Computed values

Compound  System  Theory  Remark  Effective CN of Pr  Average first-shell bond length of Pr [Å]  Effective CN of Hf  Average first-shell bond length of Hf [Å]  Effective CN of Zr  Average first-shell bond length of Zr [Å]
Pr-doped, O-deficient tetragonal Hf₀.₅Zr₀.₅O₂ (P42/nmc) with Pr on 18.8% of cation sites and compensating vacancies on 4.69% of O sites  no applied stress, one SQS realization with cell contents Hf₁₃Zr₁₃Pr₆O₆₁  r²SCAN+rVV10  the tetragonal cell is distorted, and is tetragonal only on average; nearer to cubic than to tetragonal  7.4  2.418  6.6  2.129  6.5  2.153